DFT results

| compound | symmetry | case | functional | remark | VBM depth below vacuum [eV] |
|---|---|---|---|---|---|
| W2MoS3Se3 | Cm | sheet, 1 layer | PBE0@PBE | doubtful | 6.12 |